Computed values

At the LDA level, K2Na2SiGeAs4 (C2) (remark: doubtful: it includes the strain energy of another functional's geometry) shows a mixing energy relative to KNaGeAs2 and KNaSiAs2 in the Ima2 structure of 0.782 meV per atom.

At the PBE level, ordered KNaSi0.75Ge0.25As2 (C2) shows a mixing energy relative to KNaGeAs2 and KNaSiAs2 in the Ima2 structure of 0.532 meV per atom.